Simulation summary

Compound & Symmetry & Method & Result \\
\hline
Cs3TlI4 & R-3m & r²SCAN+rVV10 & volume per atom 52.5 Å³/atom \\
Ti5Os7Sb3 & R3m, No. 160 & r2SCAN & shear elastic modulus 108 GPa; Young's modulus 281 GPa \\